1. wurtzite ZnO (P6₃mc, No. 186), Ru atom occupying a Zn lattice site (RuZn), ground-state configuration in each charge state: DD-r²SCAN (remark: not checked against measurements) double donor level (2+/+) above Ev 1.49 eV, linear pressure coefficient of ε(+2/+1) − E_VBM -9 meV/GPa, shift per unit pressure of the (+2/+1) trap depth measured from the conduction band edge, EC − ET 25 meV/GPa
2. intralayer Si interstitial in free-standing monolayer 2H-WSe₂: r²SCAN+rVV10 (remark: the carrier is lower when delocalised; the same atoms are lower as another defect; such values missed their lab check) acceptor level (0/−) above Ev 2.11 eV, acceptor level (0/−) below Ec -0.41 eV, (0/-1) charge transition level relative to the vacuum level -3.23 eV